- SnYO2F in P4/nmm, tetragonal: r2SCAN modulus of elasticity in shear 39 GPa, Young's modulus 96 GPa